DFT results

DFT-r2SCAN run on NdNiP in P63/mmc finished: bulk modulus = 122 GPa
DFT-r2SCAN run on AlPtSi in F-43m finished: shear modulus = 43.6 GPa, Young's modulus = 120 GPa, Poisson ratio = 0.38, density = 8.52 g/cm³, hydrostatic bulk modulus = 166 GPa, universal anisotropy index = 0.64
DFT-r2SCAN run on Hf3Pd4Sb4 in I-42m finished: computed least direct gap with spin-orbit coupling = 1.06 eV
DFT-r2SCAN run on HfRh4 in I4/m finished: states at the Fermi level per eV per atom of its element (Hf 5d) = 0.21, states at the Fermi level per eV per atom of its element (Rh 4d) = 0.80